Formula & Symmetry & Method & Theoretical absorption threshold measured from the band-gap energy [eV] & Energy at which direct absorption first reaches 10 per micrometre [eV] & Linear absorption coefficient (direct transitions, 589 nm) [per μm] & Ideal PCE at 0.5 μm absorber thickness (direct transitions only) [%] \\
\hline
orthorhombic calcium protactinium sulfide Ca2PaS4 & Pbam, #55 & r2SCAN shifted to the HSE06 gap & 0.15 & 4.80 & 0.0074 & 14.4 \\